Simulation summary

HSE06@PBE predicts that Ge8SSe4Te3 in Pm (uniaxially strained by +4.5% along [010], zero transverse strain) has a calculated band gap Eg of 0.96 eV.
revTPSS gives Au3Cu3Sn2 in P-6m2 a mean density of states in a window of roughly ±0.2 eV centred on EF of 0.272 states/eV per atom.
PET-OMAD-S (machine-learned potential) predicts that rock-salt TiN in Fm-3m (-0.75% biaxial strain in the (001) plane) (remark: without LO-TO splitting) has an ω_max(Γ) of 552 cm⁻¹.
GGA-PBE predicts that AuCuSn2 in Pnnm (+2% uniaxial strain along [001]) has a cell volume per atom of 21.8 A^3/atom.
vdW-DF-cx predicts that infinite-layer CaCoO2 in P4/mmm has a lowest optical-branch frequency at the BZ center (negative for an imaginary mode) of 209.2 cm⁻¹.
GGA-PBE predicts that NbP in P63/mmc (started as NiAs type) has a vt (polycrystal) of 4.102 km s⁻¹ and an elastic Debye temperature θD of 537.9 K.
When unstrained VPt3 (phase not stated) is measured, the ordered moment is 1 μB (for V, 1.7 K, atomically ordered). r²SCAN gives VPt3 in Pm-3m (-0.5% equibiaxial strain in (111)) a mean density of states in a window of roughly ±0.2 eV centred on EF of 0.922 states/eV per atom, a spin polarisation of the electronic states near the Fermi level of 59.03 % and a largest local spin magnetic moment μ_spin of 1.708 μ_B.
GGA-PBEsol predicts that Ir2Ag2AlAs in P4mm has a cell parameter a of 4.009 Å, a unit cell dimension c of 6.189 Å, a theoretical density of 11.72 g/cm^3 and an average nearest-neighbor distance of 2.494 Å.